Relaxed structures from a DFT study of the etch step *TaF3 + *F → TaF4(g) (the Ta is an adatom, and takes F from the terrace) on Ta(110) with 7.3 F per nm² on its terrace

They can include metastable forms and reference structures, such as a clean host or a free molecule. Learned potentials proposed many of the starting structures, and made any amorphous part.

A slab (F12Ta65), relaxed in r2SCAN+rVV10 with the first 32 atoms held:
77
Lattice="11.4097 0 0 -3.8032 10.7572 0 0 0 22.5" pbc="T T F"
Ta 0.951 1.345 6
Ta 3.803 1.345 6
Ta 6.656 1.345 6
Ta 9.508 1.345 6
Ta 0 4.034 6
Ta 2.852 4.034 6
Ta 5.705 4.034 6
Ta 8.557 4.034 6
Ta -0.951 6.723 6
Ta 1.902 6.723 6
Ta 4.754 6.723 6
Ta 7.606 6.723 6
Ta -1.902 9.412 6
Ta 0.951 9.412 6
Ta 3.803 9.412 6
Ta 6.656 9.412 6
Ta 0 0 8.329
Ta 2.852 0 8.329
Ta 5.705 0 8.329
Ta 8.557 0 8.329
Ta -0.951 2.689 8.329
Ta 1.902 2.689 8.329
Ta 4.754 2.689 8.329
Ta 7.606 2.689 8.329
Ta -1.902 5.379 8.329
Ta 0.951 5.379 8.329
Ta 3.803 5.379 8.329
Ta 6.656 5.379 8.329
Ta -2.852 8.068 8.329
Ta 0 8.068 8.329
Ta 2.852 8.068 8.329
Ta 5.705 8.068 8.329
Ta 0.927 1.281 10.591
Ta 6.658 1.349 10.643
Ta 9.505 1.335 10.644
Ta 2.851 4.037 10.564
Ta -0.949 6.723 10.65
Ta 4.784 6.767 10.603
Ta -1.9 9.398 10.623
Ta 3.806 9.429 10.65
Ta 6.664 9.412 10.63
Ta 3.805 1.318 10.682
Ta -0.023 4.024 10.666
Ta 5.726 4.041 10.658
Ta 8.557 4.03 10.681
Ta 7.622 6.73 10.672
Ta 1.893 6.759 10.665
Ta 0.955 9.413 10.683
Ta 1.844 2.617 12.716
Ta 3.836 5.461 12.7
Ta 5.721 0.102 12.931
Ta 7.542 2.676 12.948
Ta -1.808 5.382 12.933
Ta 5.711 8.08 12.902
Ta -3.771 10.738 12.907
Ta 10.406 2.637 13.004
Ta 4.685 2.78 12.994
Ta 1.024 5.338 12.977
Ta 6.684 5.421 12.988
Ta -0.042 8.032 12.981
Ta 8.515 8.124 12.962
Ta 2.86 8.166 13.01
Ta -0.98 10.656 12.959
Ta 4.795 10.725 12.972
F 10.048 0.91 14.374
F 7.244 0.957 14.374
F -1.563 7.056 14.363
F 7.091 7.099 14.36
F 4.385 9.037 14.401
F 4.282 0.15 14.459
F -1.419 4.042 14.518
F 7.198 4.026 14.515
F 1.379 8.167 14.535
Ta 2.754 3.949 14.882
F 4.51 2.913 15.068
F 1.184 5.26 15.053
F 2.354 3.417 16.658

A slab (F12Ta65), relaxed in r2SCAN+rVV10 with the first 32 atoms held:
77
Lattice="11.4097 0 0 -3.8032 10.7572 0 0 0 22.5" pbc="T T F"
Ta 0.951 1.345 6
Ta 3.803 1.345 6
Ta 6.656 1.345 6
Ta 9.508 1.345 6
Ta 0 4.034 6
Ta 2.852 4.034 6
Ta 5.705 4.034 6
Ta 8.557 4.034 6
Ta -0.951 6.723 6
Ta 1.902 6.723 6
Ta 4.754 6.723 6
Ta 7.606 6.723 6
Ta -1.902 9.412 6
Ta 0.951 9.412 6
Ta 3.803 9.412 6
Ta 6.656 9.412 6
Ta 0 0 8.329
Ta 2.852 0 8.329
Ta 5.705 0 8.329
Ta 8.557 0 8.329
Ta -0.951 2.689 8.329
Ta 1.902 2.689 8.329
Ta 4.754 2.689 8.329
Ta 7.606 2.689 8.329
Ta -1.902 5.379 8.329
Ta 0.951 5.379 8.329
Ta 3.803 5.379 8.329
Ta 6.656 5.379 8.329
Ta -2.852 8.068 8.329
Ta 0 8.068 8.329
Ta 2.852 8.068 8.329
Ta 5.705 8.068 8.329
Ta 0.936 1.311 10.65
Ta 9.501 1.333 10.647
Ta 2.836 4.016 10.568
Ta 4.803 6.778 10.585
Ta -1.889 9.393 10.627
Ta 0.961 9.394 10.649
Ta 6.669 9.416 10.617
Ta 3.811 1.322 10.653
Ta 6.643 1.332 10.663
Ta -0.024 4.028 10.681
Ta 5.728 4.026 10.675
Ta 8.552 4.037 10.668
Ta -0.946 6.723 10.665
Ta 1.907 6.739 10.66
Ta 7.619 6.725 10.659
Ta 3.809 9.423 10.658
Ta 3.862 5.468 12.674
Ta 5.666 0.046 12.863
Ta 1.889 2.65 12.862
Ta 7.559 2.671 12.929
Ta -1.851 5.393 12.934
Ta 5.738 8.099 12.907
Ta 8.53 8.079 12.948
Ta -3.781 10.693 12.929
Ta -0.914 10.659 12.851
Ta 10.341 2.672 12.984
Ta 1.051 5.316 12.977
Ta 6.71 5.415 12.995
Ta -0.02 8.09 13
Ta 2.889 8.116 13.015
Ta 4.81 10.715 12.971
Ta 4.642 2.69 13.056
F 1.475 0.932 14.221
F 7.177 0.932 14.315
F 10.129 0.981 14.384
F -1.492 7.042 14.359
F 7.089 7.097 14.373
F 4.368 9.027 14.397
F 7.134 3.989 14.51
F -1.37 4.079 14.52
F 1.443 8.072 14.549
Ta 3.021 4.338 14.914
F 4.54 2.986 15.126
F 1.23 5.316 15.068
F 3.412 4.959 16.663

A slab (F12Ta65), relaxed in r2SCAN+rVV10 with the first 32 atoms held:
77
Lattice="11.4097 0 0 -3.8032 10.7572 0 0 0 22.5" pbc="T T F"
Ta 0.951 1.345 6
Ta 3.803 1.345 6
Ta 6.656 1.345 6
Ta 9.508 1.345 6
Ta 0 4.034 6
Ta 2.852 4.034 6
Ta 5.705 4.034 6
Ta 8.557 4.034 6
Ta -0.951 6.723 6
Ta 1.902 6.723 6
Ta 4.754 6.723 6
Ta 7.606 6.723 6
Ta -1.902 9.412 6
Ta 0.951 9.412 6
Ta 3.803 9.412 6
Ta 6.656 9.412 6
Ta 0 0 8.329
Ta 2.852 0 8.329
Ta 5.705 0 8.329
Ta 8.557 0 8.329
Ta -0.951 2.689 8.329
Ta 1.902 2.689 8.329
Ta 4.754 2.689 8.329
Ta 7.606 2.689 8.329
Ta -1.902 5.379 8.329
Ta 0.951 5.379 8.329
Ta 3.803 5.379 8.329
Ta 6.656 5.379 8.329
Ta -2.852 8.068 8.329
Ta 0 8.068 8.329
Ta 2.852 8.068 8.329
Ta 5.705 8.068 8.329
Ta 6.646 1.331 10.615
Ta 2.84 4.013 10.575
Ta 4.803 6.779 10.574
Ta -1.897 9.388 10.6
Ta 6.668 9.427 10.613
Ta 0.943 1.315 10.65
Ta 3.8 1.318 10.679
Ta 9.501 1.343 10.654
Ta -0.029 4.026 10.682
Ta 5.71 4.023 10.685
Ta 8.547 4.034 10.679
Ta -0.944 6.719 10.65
Ta 1.908 6.747 10.653
Ta 7.62 6.731 10.662
Ta 0.967 9.398 10.676
Ta 3.818 9.433 10.657
Ta 3.861 5.486 12.672
Ta 5.766 0.048 12.871
Ta 7.489 2.646 12.881
Ta 1.858 2.694 12.854
Ta -1.831 5.4 12.931
Ta 5.729 8.107 12.89
Ta 8.534 8.107 12.945
Ta -0.957 10.61 12.895
Ta -3.765 10.717 12.924
Ta 8.587 0.005 12.988
Ta 10.358 2.685 13.003
Ta 1.043 5.348 12.975
Ta 6.675 5.444 12.983
Ta -0.015 8.034 13.001
Ta 2.904 8.147 13.002
Ta 4.672 2.666 13.129
F 1.537 0.976 14.234
F 4.279 0.653 14.303
F 10.142 0.955 14.387
F -1.534 7.064 14.375
F 7.093 7.111 14.351
F 4.436 9.035 14.401
F 7.258 4.03 14.452
F -1.391 4.081 14.525
F 1.418 8.432 14.515
Ta 3.018 4.431 14.93
F 1.224 5.415 15.063
F 4.49 3.078 15.194
F 3.4 5.158 16.639

A slab (F8Ta64), relaxed in r2SCAN+rVV10 with the first 32 atoms held:
72
Lattice="11.4097 0 0 -3.8032 10.7572 0 0 0 22.5" pbc="T T F"
Ta 0.951 1.345 6
Ta 3.803 1.345 6
Ta 6.656 1.345 6
Ta 9.508 1.345 6
Ta 0 4.034 6
Ta 2.852 4.034 6
Ta 5.705 4.034 6
Ta 8.557 4.034 6
Ta -0.951 6.723 6
Ta 1.902 6.723 6
Ta 4.754 6.723 6
Ta 7.606 6.723 6
Ta -1.902 9.412 6
Ta 0.951 9.412 6
Ta 3.803 9.412 6
Ta 6.656 9.412 6
Ta 0 0 8.329
Ta 2.852 0 8.329
Ta 5.705 0 8.329
Ta 8.557 0 8.329
Ta -0.951 2.689 8.329
Ta 1.902 2.689 8.329
Ta 4.754 2.689 8.329
Ta 7.606 2.689 8.329
Ta -1.902 5.379 8.329
Ta 0.951 5.379 8.329
Ta 3.803 5.379 8.329
Ta 6.656 5.379 8.329
Ta -2.852 8.068 8.329
Ta 0 8.068 8.329
Ta 2.852 8.068 8.329
Ta 5.705 8.068 8.329
Ta 6.664 1.34 10.619
Ta 0.014 4.036 10.621
Ta 2.86 4.028 10.618
Ta 5.704 4.029 10.623
Ta 1.909 6.726 10.642
Ta 4.765 6.717 10.634
Ta -1.883 9.39 10.617
Ta 6.669 9.415 10.633
Ta 0.966 1.323 10.661
Ta 3.815 1.326 10.667
Ta 9.511 1.346 10.661
Ta 8.557 4.031 10.662
Ta -0.951 6.723 10.655
Ta 7.611 6.711 10.679
Ta 0.975 9.398 10.676
Ta 3.816 9.415 10.668
Ta 0.998 5.333 12.817
Ta 3.807 5.338 12.844
Ta 5.752 0.032 12.913
Ta -0.934 2.717 12.909
Ta 1.878 2.719 12.886
Ta 4.77 2.694 12.935
Ta 7.53 2.709 12.891
Ta -1.816 5.336 12.933
Ta 6.571 5.393 12.934
Ta 2.926 8.048 12.948
Ta -2.834 8.097 12.939
Ta 5.737 8.071 12.867
Ta -3.75 10.724 12.915
Ta -0.968 10.666 12.901
Ta 8.565 0.015 12.956
Ta 0.038 8.026 12.978
F 4.262 0.912 14.266
F 1.57 1.05 14.271
F 10.122 0.991 14.312
F 9.007 3.562 14.312
F 7.116 7.016 14.297
F 4.446 9.045 14.344
F 1.594 9.096 14.327
F -1.577 7.037 14.37

A slab (F12Ta65), relaxed in r2SCAN+rVV10 with the first 32 atoms held:
77
Lattice="11.4097 0 0 -3.8032 10.7572 0 0 0 22.5" pbc="T T F"
Ta 0.951 1.345 6
Ta 3.803 1.345 6
Ta 6.656 1.345 6
Ta 9.508 1.345 6
Ta 0 4.034 6
Ta 2.852 4.034 6
Ta 5.705 4.034 6
Ta 8.557 4.034 6
Ta -0.951 6.723 6
Ta 1.902 6.723 6
Ta 4.754 6.723 6
Ta 7.606 6.723 6
Ta -1.902 9.412 6
Ta 0.951 9.412 6
Ta 3.803 9.412 6
Ta 6.656 9.412 6
Ta 0 0 8.329
Ta 2.852 0 8.329
Ta 5.705 0 8.329
Ta 8.557 0 8.329
Ta -0.951 2.689 8.329
Ta 1.902 2.689 8.329
Ta 4.754 2.689 8.329
Ta 7.606 2.689 8.329
Ta -1.902 5.379 8.329
Ta 0.951 5.379 8.329
Ta 3.803 5.379 8.329
Ta 6.656 5.379 8.329
Ta -2.852 8.068 8.329
Ta 0 8.068 8.329
Ta 2.852 8.068 8.329
Ta 5.705 8.068 8.329
Ta 3.81 1.326 10.645
Ta -0.027 4.022 10.649
Ta 2.833 4.02 10.606
Ta 8.533 4.015 10.604
Ta 4.743 6.708 10.61
Ta -1.854 9.409 10.626
Ta 0.999 9.41 10.623
Ta 3.847 9.421 10.627
Ta 6.725 9.448 10.579
Ta 0.964 1.333 10.656
Ta 6.668 1.342 10.668
Ta 9.516 1.342 10.655
Ta 5.676 4.037 10.655
Ta -0.942 6.717 10.695
Ta 1.897 6.725 10.699
Ta 7.616 6.724 10.712
Ta 5.819 8.138 12.757
Ta 1.905 2.71 12.913
Ta 4.648 2.745 12.887
Ta 7.622 2.704 12.917
Ta 10.383 2.723 12.939
Ta 0.881 5.319 12.947
Ta 9.312 5.307 12.887
Ta 3.718 5.367 12.918
Ta 0.127 8.114 12.929
Ta -3.712 10.707 12.947
Ta -0.885 10.72 12.93
Ta 1.978 10.706 12.928
Ta 4.844 10.754 12.944
Ta -2.73 8.148 12.959
Ta 2.98 8.176 13.05
Ta 6.562 5.337 13.113
F 1.544 1.042 14.289
F 4.44 1.003 14.269
F 7.239 1.011 14.283
F 10.146 0.981 14.32
F 6.141 3.408 14.328
F 0.496 3.559 14.347
F -2.363 6.684 14.441
F 0.373 6.687 14.469
F 3.9 5.562 15.02
Ta 5.051 7.252 15.14
F 6.404 5.789 15.24
F 3.152 7.941 15.163
F 5.757 8.478 16.357

A slab (F12Ta65), relaxed in r2SCAN+rVV10 with the first 32 atoms held:
77
Lattice="11.4097 0 0 -3.8032 10.7572 0 0 0 22.5" pbc="T T F"
Ta 0.951 1.345 6
Ta 3.803 1.345 6
Ta 6.656 1.345 6
Ta 9.508 1.345 6
Ta 0 4.034 6
Ta 2.852 4.034 6
Ta 5.705 4.034 6
Ta 8.557 4.034 6
Ta -0.951 6.723 6
Ta 1.902 6.723 6
Ta 4.754 6.723 6
Ta 7.606 6.723 6
Ta -1.902 9.412 6
Ta 0.951 9.412 6
Ta 3.803 9.412 6
Ta 6.656 9.412 6
Ta 0 0 8.329
Ta 2.852 0 8.329
Ta 5.705 0 8.329
Ta 8.557 0 8.329
Ta -0.951 2.689 8.329
Ta 1.902 2.689 8.329
Ta 4.754 2.689 8.329
Ta 7.606 2.689 8.329
Ta -1.902 5.379 8.329
Ta 0.951 5.379 8.329
Ta 3.803 5.379 8.329
Ta 6.656 5.379 8.329
Ta -2.852 8.068 8.329
Ta 0 8.068 8.329
Ta 2.852 8.068 8.329
Ta 5.705 8.068 8.329
Ta 0.938 1.319 10.604
Ta 9.489 1.347 10.647
Ta 6.629 1.39 10.627
Ta -0.002 3.995 10.642
Ta 5.693 4.078 10.623
Ta -0.939 6.712 10.618
Ta 1.895 6.695 10.616
Ta 4.742 6.766 10.616
Ta -1.903 9.382 10.639
Ta 3.816 9.488 10.577
Ta 3.797 1.348 10.692
Ta 2.842 4.034 10.723
Ta 8.54 4.043 10.652
Ta 7.605 6.734 10.657
Ta 0.939 9.43 10.692
Ta 6.653 9.418 10.665
Ta 2.876 8.2 12.739
Ta 0.014 0.012 12.928
Ta 8.487 0.066 12.94
Ta 1.878 2.534 12.881
Ta -0.893 2.607 12.917
Ta 7.532 2.739 12.933
Ta 4.789 2.825 12.908
Ta -1.865 5.404 12.888
Ta 6.604 5.446 12.92
Ta -2.787 8.008 12.923
Ta 5.65 8.134 12.942
Ta 5.686 0.145 12.976
Ta 0.04 7.917 13.025
Ta -0.979 10.614 12.958
Ta 0.939 5.314 13.052
Ta 3.862 5.57 13.062
F 8.055 4.508 14.242
F 8.952 1.811 14.312
F -0.759 4.245 14.314
F 7.081 7.209 14.309
F 6.134 9.859 14.287
F 3.317 2.696 14.418
F -2.542 9.705 14.365
F 0.436 10.702 14.507
F 1.242 5.528 15.096
Ta 2.311 7.276 15.148
F 3.672 5.771 15.185
F 0.412 7.92 15.194
F 3.158 8.432 16.343

A slab (F12Ta65), relaxed in r2SCAN+rVV10 with the first 32 atoms held:
77
Lattice="11.4097 0 0 -3.8032 10.7572 0 0 0 22.5" pbc="T T F"
Ta 0.951 1.345 6
Ta 3.803 1.345 6
Ta 6.656 1.345 6
Ta 9.508 1.345 6
Ta 0 4.034 6
Ta 2.852 4.034 6
Ta 5.705 4.034 6
Ta 8.557 4.034 6
Ta -0.951 6.723 6
Ta 1.902 6.723 6
Ta 4.754 6.723 6
Ta 7.606 6.723 6
Ta -1.902 9.412 6
Ta 0.951 9.412 6
Ta 3.803 9.412 6
Ta 6.656 9.412 6
Ta 0 0 8.329
Ta 2.852 0 8.329
Ta 5.705 0 8.329
Ta 8.557 0 8.329
Ta -0.951 2.689 8.329
Ta 1.902 2.689 8.329
Ta 4.754 2.689 8.329
Ta 7.606 2.689 8.329
Ta -1.902 5.379 8.329
Ta 0.951 5.379 8.329
Ta 3.803 5.379 8.329
Ta 6.656 5.379 8.329
Ta -2.852 8.068 8.329
Ta 0 8.068 8.329
Ta 2.852 8.068 8.329
Ta 5.705 8.068 8.329
Ta 0.013 4.039 10.637
Ta 2.872 4.034 10.593
Ta 8.563 4.032 10.59
Ta 5.715 4.066 10.607
Ta 4.75 6.713 10.603
Ta -1.913 9.388 10.638
Ta 0.945 9.401 10.594
Ta 3.789 9.408 10.591
Ta 6.656 9.418 10.561
Ta 0.953 1.331 10.707
Ta 3.803 1.337 10.685
Ta 9.485 1.341 10.689
Ta 6.653 1.361 10.676
Ta -0.934 6.708 10.701
Ta 1.91 6.72 10.701
Ta 7.62 6.724 10.674
Ta 5.758 8.133 12.806
Ta 2.069 2.732 12.933
Ta -0.879 2.779 12.946
Ta 4.864 2.776 12.877
Ta 7.729 2.785 12.942
Ta 3.792 5.343 12.938
Ta 9.342 5.313 12.886
Ta 0.142 8.111 12.932
Ta 1.776 10.682 12.892
Ta 4.568 10.699 12.939
Ta 7.411 10.663 12.908
Ta 0.914 5.338 12.964
Ta -2.811 8.12 13.009
Ta -1.096 10.698 12.954
Ta 6.567 5.393 13.109
Ta 2.965 8.169 13.092
F 0.651 3.585 14.348
F 10.726 1.245 14.413
F 5.148 1.333 14.378
F 7.949 1.349 14.443
F -1.278 8.959 14.371
F 2.27 1.288 14.484
F 8.9 6.6 14.461
F 0.397 6.667 14.488
F 3.795 5.53 15.045
F 6.319 5.64 15.239
Ta 5.013 7.164 15.174
F 3.131 7.914 15.202
F 5.789 8.336 16.399
